DFT results

Formula	Theory	Remark	Result	experiment
F-43m AlP(110) on Pm-3m LaAlO3(110)	r2SCAN+rVV10 with HSE06 band edges	-	valence band lineup (AlP measured from LaAlO₃) 3.23 eV; conduction band lineup (AlP measured from LaAlO₃) 0.63 eV	-
SiB₃(110) covered by Ge(110)	r2SCAN+rVV10 with HSE06 band edges	-	valence band lineup (Ge measured from SiB₃) 1.14 eV; conduction band lineup (Ge measured from SiB₃) -0.38 eV	-
InGaP₂(100) [zincblende (110)] covered by Gd₂Ti₂O₇(110)	r2SCAN+rVV10 with HSE06 band edges	4f levels left out	valence band lineup (Gd₂Ti₂O₇ measured from InGaP₂) -2.73 eV; conduction band lineup (Gd₂Ti₂O₇ measured from InGaP₂) -0.02 eV	-
BeTe(110) covered by ScAlN₂(110) [wurtzite (10-10)]	r2SCAN+rVV10 with HSE06 band edges	-	valence band lineup (ScAlN₂ measured from BeTe) -2.33 eV; conduction band lineup (ScAlN₂ measured from BeTe) -0.51 eV	-
Si₂N₂O(110) covered by ZrS₃(001)	r2SCAN+rVV10 with HSE06 band edges	-	valence band lineup (ZrS₃ measured from Si₂N₂O) -0.13 eV; conduction band lineup (ZrS₃ measured from Si₂N₂O) -4.81 eV	-
Fm-3m CaF2(110) on P-31m SrSb2O6(11-20)	r2SCAN+rVV10 with HSE06 band edges	-	valence band lineup (CaF₂ measured from SrSb₂O₆) -1.89 eV; conduction band lineup (CaF₂ measured from SrSb₂O₆) 2.74 eV	-
I-42d CuAlS2(101) on Ia-3 La2O3(110)	r2SCAN+rVV10 with HSE06 band edges	-	valence band lineup (CuAlS₂ measured from La₂O₃) 1.52 eV; conduction band lineup (CuAlS₂ measured from La₂O₃) -0.26 eV	-
F-43m CdS(110) on F-43m NbFeSb(110)	r2SCAN+rVV10 with HSE06 band edges	-	valence band lineup (CdS measured from NbFeSb) -1.74 eV; conduction band lineup (CdS measured from NbFeSb) -0.89 eV	-
Nd₂S₃(101) covered by SrMg₂Sb₂(0001)	r2SCAN+rVV10 with HSE06 band edges	4f levels left out	valence band lineup (SrMg₂Sb₂ measured from Nd₂S₃) 1.31 eV; conduction band lineup (SrMg₂Sb₂ measured from Nd₂S₃) 1.17 eV	-
Cs₂ZrCl₆(100) covered by GeAsSe(001)	r2SCAN+rVV10 with HSE06 band edges	-	valence band lineup (GeAsSe measured from Cs₂ZrCl₆) 0.87 eV; conduction band lineup (GeAsSe measured from Cs₂ZrCl₆) -1.77 eV	-
Pnnm PtO2(100) on Pnma GeSe(100)	r2SCAN+rVV10 with HSE06 band edges	-	valence band lineup (PtO₂ measured from GeSe) -1.28 eV; conduction band lineup (PtO₂ measured from GeSe) -0.49 eV	-
Ba₂ZnAs₂(010) covered by SiC₂N₄(100)	r2SCAN+rVV10 with HSE06 band edges	-	valence band lineup (SiC₂N₄ measured from Ba₂ZnAs₂) -3.09 eV; conduction band lineup (SiC₂N₄ measured from Ba₂ZnAs₂) 1.36 eV	-
ZnGeO₃(0001) covered by BaSnF₆(11-20)	r2SCAN+rVV10 with HSE06 band edges	-	valence band lineup (BaSnF₆ measured from ZnGeO₃) -3.56 eV; conduction band lineup (BaSnF₆ measured from ZnGeO₃) -0.27 eV	-
ZnGeAs₂(110) covered by CeO₂(110)	r2SCAN+rVV10 with HSE06 band edges	-	valence band lineup (CeO₂ measured from ZnGeAs₂) -2.74 eV; conduction band lineup (CeO₂ measured from ZnGeAs₂) -0.29 eV	-
ferroelectric orthorhombic HfO₂(210) covered by Ge₂ON₂(110)	r2SCAN+rVV10 with HSE06 band edges	-	valence band lineup (Ge₂ON₂ measured from HfO₂) -0.16 eV; conduction band lineup (Ge₂ON₂ measured from HfO₂) -1.74 eV	-
NaInSe₂(10-14) covered by Bi₂O₂Se(103)	r2SCAN+rVV10 with HSE06 band edges	-	valence band lineup (Bi₂O₂Se measured from NaInSe₂) 0.13 eV	-
SrMg₂N₂(0001) covered by LiO(0001)	r2SCAN+rVV10 with HSE06 band edges	-	valence band lineup (LiO measured from SrMg₂N₂) -1.42 eV; conduction band lineup (LiO measured from SrMg₂N₂) 0.00 eV	-
InS(100) covered by CuInS₂(110)	r2SCAN+rVV10 with HSE06 band edges	-	valence band lineup (CuInS₂ measured from InS) 1.24 eV; conduction band lineup (CuInS₂ measured from InS) 0.54 eV	-
R-3m BaSiF6(11-20) on R-3m RbDyO2(0001)	r2SCAN+rVV10 with HSE06 band edges	4f levels left out	valence band lineup (BaSiF₆ measured from RbDyO₂) -8.15 eV; conduction band lineup (BaSiF₆ measured from RbDyO₂) -2.87 eV	-
F-43m GaSb(110) on P-4m2 InGaAs2(100) [zincblende (110)]	HSE06	not checked against measurements	valence band lineup (GaSb measured from InGaAs₂) 0.60 eV; conduction band lineup (GaSb measured from InGaAs₂) 0.66 eV	-
CuAlTe₂(001) covered by InAs(100), lattice match 2	r2SCAN+rVV10	not checked against measurements	valence band lineup (InAs measured from CuAlTe₂) -0.59 eV; conduction band lineup (InAs measured from CuAlTe₂) -2.12 eV	-
GaSb(110) covered by InAs(110)	HSE06	-	valence band lineup (InAs measured from GaSb) -0.60 eV	the interface of GaSb with InAs: valence band offset 0.51 eV (in size)
Fd-3m Si(110) on I-42d CuAlS2(110), fit 2	r2SCAN+rVV10	not checked against measurements	valence band lineup (Si measured from CuAlS₂) 0.86 eV; conduction band lineup (Si measured from CuAlS₂) -0.64 eV	-
PbS(110) covered by Gd₂Ti₂O₇(110)	r2SCAN+rVV10 with HSE06 band edges	4f levels left out	valence band lineup (Gd₂Ti₂O₇ measured from PbS) -3.88 eV	-